Calculated properties

[r²SCAN] a-InGaZnO4, In atom (neighbours O at 2.09, 2.10, 2.14, 2.15 and 2.20 Å; nearest metal In at 3.23 Å; 2.67 Å from the defect) at interstitial H (charge 0; as H on metal; nearest metals Zn at 1.9 Å, In at 2.7 Å, Ga at 2.9 Å, Ga at 3.2 Å and In at 3.2 Å) (remark: a learned potential made the glass; the structure isn't a minimum in HSE06; this form is never the stable one in HSE06): s-channel spin population in the atom's projector augmented-wave sphere = -0.003 electrons, on-site p spin magnetisation within the PAW radius = -0.002 electrons, n_d↑ − n_d↓ in the atom's PAW sphere = 0.003 electrons
[r²SCAN] quartz (SiO2) in P3221, defect pair of a carbon dopant on a silicon site and an oxygen self-interstitial, charge 0, C1 symmetry, local vibrational mode: the highest of 5, in a phonon gap: mode kinetic energy fraction on the defect C = 0.55, normalized kinetic energy distribution (KED) weight in the mode for a neighboring O atom 1.39 Å away from the defect's C = 0.09, normalized kinetic energy distribution (KED) weight in the mode for a neighboring O atom 1.38 Å away from the defect's C = 0.08, mode kinetic energy fraction on the defect O = 0.05, vibration angle of the defect's C atom with respect to the c-axis = 60 degrees
[optB88-vdW//r2SCAN+rVV10] bare ruthenium(0001), reaction Ta(NMe2)5 → C10H29N5Ta* + H* (by C-H scission; Ta(NMe2)5 = pentakis(dimethylamido)tantalum) at a full inhibitor layer of butanethiol (bound by BuSH → C4H9S* + ½ H2; 5.7 per nm²), less one molecule per cell,, 1.57 nm² cell (remark: not checked against measurements; from a constrained structure, not a true saddle): transition-state energy relative to the separated reactants = 3.76 eV, energy barrier with respect to the adsorbed state = 4.73 eV, ΔE_TS, inhibited minus uninhibited surface, each at its best site = 5.07 eV
[rev-vdW-DF2//r2SCAN+rVV10] fluorinated monoclinic HfO2(-111), with 18.3 F per nm², ligand transfer F* + SiCl2(CH3)2 → Cl* + SiFCl(CH3)2, which hands Cl to a top Hf atom (originally bonded to 5 F and 3 O), 1.31 nm² cell (remark: not checked against measurements; the ligand ends on another atom; the starting site has a lower form; the surface is metastable, as it has a lower form): energy change of reaction, separated reactants to products after desorption = 0.02 eV
[r²SCAN] Si in Fd-3m, interstitial N at the Lomer edge dislocation, Burgers vector 1/2⟨110⟩, line along ⟨110⟩, glide plane (001), core structure: 5/7 ring, one defect per 15.4 Å of line (remark: this method missed its lab check; the crystal between the cell's cores is strongly sheared): binding energy to the dislocation (positive = attractive) at a Fermi level 0.21 eV above the VBM = 1.77 eV, binding energy to the dislocation (positive = attractive) at a Fermi level 0.54 eV above the VBM = 2.03 eV
[GGA-PBEsol] HfO2:Ce (Pca2₁, Ce on 6.25% of cation sites), (111) film at +2% biaxial strain, one quasi-random Hf30Ce2O64 cell (remark: not checked against measurements): ε_r^S (static, mean) = 26.2, clamped out-of-plane dielectric constant of the film (static) = 24.4, mean high-frequency relative permittivity = 5.31, static dielectric constant along the long a axis at fixed strain = 22.4, static relative permittivity ε_r along the b axis at constant strain = 28.9, clamped static relative permittivity along the polar axis c = 27.2
[HSE06 on r2SCAN+rVV10 geometries] free-standing (001) slab of polar orthorhombic (Pca21) ZrO2 with 6 cation layers, polar axis c, with 1 × (O replaced by NH) on each face per 27 Å² cell, faces named by its polarization as cut (remark: not checked against measurements; the film left that phase as it relaxed, and what it became depends on the search; rough, as the bare film leaves this phase): energy per O-to-NH exchange on the clean film by reaction with NH3 and loss of H2O (products minus reactants) = 0.810 eV